Computed values

When the gas-phase ligand exchange Al(C2H5)(CH3)2 + Zn(C2H5)2 → Al(C2H5)2(CH3) + Zn(C2H5)(CH3) is calculated with ωB97X-D3(BJ), the reaction entropy ΔSr (298 K, 1 bar) is -1.3 J/(mol K) and the change in zero-point energy on reaction is -0.1 kJ/mol.
When a Zn atom (bonded to 4 O; 3.14 Å from the defect) at an O vacancy holding one H (charge +1; as H on metal; the missing O was bonded to 3 Zn; nearest metals Zn at 1.7 Å, Zn at 1.8 Å, Zn at 2.7 Å, Zn at 2.9 Å and Zn at 3.2 Å) in non-crystalline In-Zn oxide of metal composition In:Zn = 1:2 is calculated with HSE06 on r2SCAN geometries (remark: such values missed their lab check; a learned potential made the glass), the electric quadrupole interaction constant C_Q(⁶⁷Zn) is 28.2 MHz.
When interstitial Pt in 1T-HfS2 (space group P-3m1) is calculated with DD-RSH-CAM (remark: a lower state may be missing; not converged with the cell's size; spin-orbit coupling matters here, and is left out; less sure for a partly filled d or f shell; a charge may not be stable; this method missed its lab check), the (+3/+4) thermodynamic transition level above the valence band edge is 0.23 eV and the (+3/+4) thermodynamic transition level below the conduction band edge is 1.83 eV.
We ran harmonic transition-state theory on r2SCAN+rVV10//rev-vdW-DF2 on the reaction Sc(Me-amd)Cp2* → Sc(Me-amd)(Cp)* + (Cp)* on Al/Sc-terminated Al3Sc(111) precovered with 15.3 Al per nm² (2.03 nm² cell, Me-amd: N,N'-dimethylacetamidinate) (remark: the same calculation in rev-vdW-DF2 missed its lab check on clean surfaces' barriers; the surface itself rearranges; the layer rearranges into a higher form than its reference, and a lower one may exist; the path may rise further; only an estimate, as no saddle converged; may be too fast, as any rise to the separated fragments isn't counted) and found that its log10(kf/s⁻¹) at 200 °C is 1.7, its log10(kf/s⁻¹) at 300 °C is 3.4, its log10(kf/s⁻¹) at 400 °C is 4.6 and its log10 of the reactive sticking coefficient at 300 °C is -8.3.
When a Pd-on-Zr substitution in monoclinic zirconium dioxide (net spin 0 μB at charge 0 and 1 μB at charge -1) is calculated with DD-r2SCAN (remark: the host also self-traps holes; such values missed their lab check), the vertical optical emission energy, defect to valence band, charge -1 before capture is 1.32 eV and the optical ionization energy (vertical) for hole detrapping from charge 0 is 3.81 eV.
We ran transition-state theory on HSE06-D3(BJ)//r2SCAN+rVV10 with a ωB97M-V cluster correction on the reaction O-H* + WCl6 → O-WCl5* + HCl (first ligand exchange) on SiO2(101) (α-cristobalite, 4.9 single silanols/nm²) (1.63 nm² cell) (remark: r2SCAN+rVV10 missed its lab check on barriers; a lower path may exist; this method's largest rise lies between other states) and found that its log10(k/s⁻¹) from the adsorbed state at 300 °C is 6.3 and its log10(k/s⁻¹) from the adsorbed state at 400 °C is 7.1.
We ran r2SCAN+rVV10 on the band of the symmetric W-C stretch of C bonded to O and three W (mixed with the skeletal bend at C bonded to O and three W; one mode per cell) at the reacting site after the step Ru(dmbd)(CO)3 → Ru(dmbd)(CO)2* + CO* (dmbd = 2,3-dimethylbutadiene) on bare W(110) surface (1.1 nm² cell) (remark: the product may have lower forms) and found that its bond length averaged over the stretching bonds is 2.139 Å, its Cartesian force constant of the bonded pair projected onto the bond axis is 9.3 eV/Å² and its portion of the band attributable to the stated motion is 52 %.
When the band of the symmetric N-H stretch of weakly hydrogen-bonded NH2 bonded to Si (3 modes per cell) at the reacting site before the step N-H* + Mo(NtBu)2(NMe2)2 → N-Mo(NtBu)2(NMe2)* + HNMe2 on (0001) surface of β-Si3N4 bearing 6.0 NH2 and 6.0 NH per square nanometer (1.5 nm² cell) is calculated with rev-vdW-DF2 (remark: not checked against measurements), the surface-normal component of the infrared intensity per cell is 0.0 km/mol.
When a surface O atom (bonded to Si, and to Zr of the adsorbate; 0.1 Å above the adsorbate-free surface's top heavy atom) beside reacted ZrCp(NMe2)3 (turned into C11H24N3Zr (with H from the slab, on O)) on Si0.5Ge0.5(100) with Si–OH and Ge–H on every dimer, alternating sides along the dimer row (coverage 0.82 per nm²) is calculated with r2SCAN+rVV10 (remark: one random arrangement of the alloy; other products may be lower), the O-Si bond distance is 1.61 Å and the O–Zr(ads) bond length is 2.08 Å.
When an additional Sc atom in carbon-doped oxide (SiCOH) with one methyl per Si atom (charge +2, mean over cells' lowest sites) is calculated with r²SCAN (remark: this method missed its lab check; the glass is a bond-switching model), the distance between Sc and the closest atom is 2.21 Å.
We ran RPBE on C substituting for Si at the (113) twin boundary in C54 TiSi2 (one solute atom per 0.72 nm², with a the shortest axis and c the longest) (remark: not checked against measurements; the solute relaxes over 1 Å off that site) and found that its segregation energy from its most stable form, off the lattice sites beside an empty Si site, in bulk TiSi2 (negative if bound) (most stable site) is -1.64 eV.
When an Al-on-Si substitution in zircon (ZrSiO4) (charge 0, spin 1/2, about Cs symmetry, nucleus: Zr with 8 O at 2.07 to 2.30 Å, 2.22 Å from the atom with the most spin) is calculated with PBEsol on HSE06 geometries (remark: a lower, rearranged state exists; the isotropic part lacks core polarization), the b(⁹¹Zr) (axial hf coupling, A∥ = a + 2b) is 0.33 MHz.